DFT results

## TiSnS4 (Imma)
PBE results
lowest zone-centre optic mode frequency (negative when imaginary): -141.8 cm-1

## ScAl3N4 (Pmm2), on the lattice of GaAl3N4
r2SCAN results
lowest zone-centre optic mode frequency (negative when imaginary): 178.2 cm-1

## NbRu$_2$Pt (Fm$\bar{3}$m)
r2SCAN results
lowest zone-centre optic mode frequency (negative when imaginary): 98.37 cm-1

## ordered Si$_{0.5}$Ge$_{0.5}$ (Imm2), (001) biaxial strain, ε$_∥$ = +2%, ε$_⊥$ = 0
PBE results
lowest zone-centre optic mode frequency (negative when imaginary): 63.85 cm-1